First-principles data

1. PdCs2Br3F (Amm2, no. 38): r2SCAN+rVV10 Cs 5p orbital occupancy per atom 6.0, Cs 5p-band center vs. VBM (occupied states) -6.97 eV, Pd 4d orbital occupancy per atom 8.8, Pd 4d-band center vs. VBM (occupied states) -1.40 eV, Br 4p orbital occupancy per atom 5.5, Br 4p-band center vs. VBM (occupied states) -1.78 eV